Simulation summary

At the DFT-r2SCAN level, In4AlGaAs2Sb4 [C222, #21] shows a mass density of 6.701 g/cm3, a mean NN distance of 2.807 Å, a lattice parameter a of 7.831 Å, a lattice parameter b of 23.75 Å, a length of lattice vector c of 3.178 Å and a mean Al–neighbor distance (6 nearest neighbors) of 2.925 Å.
According to TM, Cd2HgSeTe2 [Cmc2_1, #36] has a conduction-band effective mass of 0.04 m_e.
At the DFT (LDA) level, a (001)-oriented surface of MnNi2 [I4_1/amd, #141] (10.8 Å thick) shows a magnetization M of 1.4 μB/atom.
At the DFT-PBEsol level, Zr6N [P-31m, #162] shows a V/N of 20 Å^3/atom.
According to DFT-r2SCAN, a (11-20)-oriented surface of SrPtAl2 [R-3m, #166] (8.6 Å thick) has a vacuum work function of 3.6 eV.
According to MACE-MPA-0 (machine-learned potential), Sc5SiSe5 [C2/m, #12] has a bulk modulus of 61 GPa.
According to MACE-MPA-0 (machine-learned potential), a Sb_Te center in ordered Cd0.75Hg0.25Te [I-42m, #121] (1-in-16 replacement) has a substitutional energy of 1.0 eV.
According to DFT-HSE06, Au at the Te position in trigonal InSiTe3 [P-31m] (1 in every 18 substituted) has a computed largest energy gap near the Fermi level of 0.463 eV and a computed gap between the highest occupied and lowest unoccupied levels of 0.000 eV.
At the DFT-PBEsol level, a Se_V center in YVO4 [I4_1/amd, #141] (1-in-6 replacement) (remark: doubtful: the moment doesn't fit the electron count, so bands are partly filled on this k-mesh) shows a total magnetization of the cell of 0.836 Bohr magnetons and a maximum site-projected spin moment of 0.139 Bohr magnetons.
At the r²SCAN+rVV10+SOC level, a (110)-oriented surface of Tl2TiCl2Br4 [C2/m, #12] (11.5 Å thick) shows an ionization energy of 7.0 eV.
According to DFT-PBEsol, a V_Ca^× center in Ba2CaAu [P4/mmm, #123] (32-atom supercell, referenced to the pure elements) has a defect formation enthalpy ΔHf of 0.8 eV.
At the PET-MAD-S 1.6 (machine-learned potential) level, BaTiPt [P4/nmm, #129] shows a bulk modulus of 40 GPa.
At the DFT-r2SCAN level, a (001)-oriented surface of aragonite CaCO3 (11.9 Å thick) shows an E_vac − E_CBM of 0.5 eV.
According to OFR2, a Zr_Hf center in Hf2NbPd9 [P4/mmm, #123] (1-in-4 replacement) (remark: doubtful: it includes the strain energy of another functional's geometry) has a substitutional energy of 0.2 eV.
At the MACE-MPA-0 (machine-learned potential) level, Sn2Ge3S2Se3 [Cm] shows a bulk modulus of 33 GPa.
At the DFT (LDA) level, a sheet of PbZnSeTe [P3m1, #156] (N = 2 layers) (remark: doubtful) shows an ionization energy of 5.4 eV.
According to AM05, a (11-20)-oriented surface of CsMnBiCl6 [P312, #149] (6.8 Å thick) has a computed E_gap of 2.7 eV.
According to DFT-r2SCAN, B substituting for Al in β-Al2TiO5 [Cmcm] (1 in 12) has a substitutional energy of 3.3 eV.
According to r²SCAN+D3(BJ), Ba3CaIr2O9 [P-3m1, #164] has a DOS near EF (about ±0.4 eV) of 0.260 states/eV per atom, a spin polarization around the Fermi energy of -53.67 % and a maximum site-projected spin moment of 0.942 Bohr magnetons.
According to DFT-r2SCAN, Li substituting for Al in Nb2AlC MAX phase [P63/mmc] (1 in 8) has a DOS near EF (about ±0.4 eV) of 0.385 states/eV per atom.
According to N12, a (10-10)-oriented surface of PtAl4Si [R-3m, #166] (6.1 Å thick) has a DOS near EF (about ±0.2 eV) of 0.339 states/eV per atom.
According to SG4, Sc2ZnAl2 [P4/mbm, #127] (remark: doubtful: it includes the strain energy of another functional's geometry) has a ΔHf of -0.4 eV atom⁻¹.
At the HISS level, the (001) surface of Mg2C3 [Pnnm] (3.7 Å film) shows an E_vac − E_CBM of 2.0 eV.
According to DFT-r2SCAN, Ti2WMoSe8 [Imm2, #44] has a DOS near EF (about ±0.4 eV) of 0.272 states/eV per atom.
According to MACE-MPA-0 (machine-learned potential), Ca9Ag18Cd2Ga16 [C2/m] (far pair) has a pair interaction energy (negative = attractive) of -0.003 eV.
According to DFT-HSE06, a Ti_Zr center (site 2 of 2) in Zr3V2C5 [R-3m, #166] (1-in-12 replacement) (remark: doubtful: the cells may differ in a second way, such as a distortion that only some of them made, so their differences needn't come from the stated change) has a DOS near EF (about ±0.4 eV) of 0.156 states/eV per atom.
At the MS0 level, the (11-20) surface of Hf4ZnAlN2 [P-6m2] (8.0 Å film) shows a computed E_gap of 0.0 eV.
At the rMS-RPBEl level, LiBS2 [I-42d, #122] shows a V/N of 15 Å^3/atom.
According to DFT-r2SCAN, a Ca_Ba center in BaCuAs [P2_13, #198] (1-in-16 replacement) has a substitutional energy of 0.3 eV.
According to BLYP, monoclinic Sr2SiO4 (remark: doubtful: it includes the strain energy of another functional's geometry) has a ΔHf of -3.1 eV atom⁻¹. In the lab, it shows a formation enthalpy of -2329 kJ/mol, or -3.448 eV/atom (monoclinic).
At the DFT-r2SCAN level, Hg substituting for Ga in Ca4Ag2InGa [R-3m] (1 in 4) shows a lattice parameter a of 5.269 Å, a length of lattice vector c of 25.79 Å, an average bond length at the dopant site (8 nearest neighbors) of 3.230 Å and a relative variation of the volume per atom of 0.528 %.
At the r²SCAN+D3(BJ)-ATM level, a V_O^× center (next to 1 Nb and 1 Sc) in Ba4ScNb3O12 [Im-3m, #229] (40-atom supercell, referenced to the pure elements) shows a defect formation enthalpy ΔHf of 6.9 eV.